First-principles data

Mn₄AlSiC₂ in P6̄m2 by r²SCAN => cell volume per atom 10.8 A^3/atom
CsNaRu₂O₈ in C2/m by HSE => calculated band gap 1.57 eV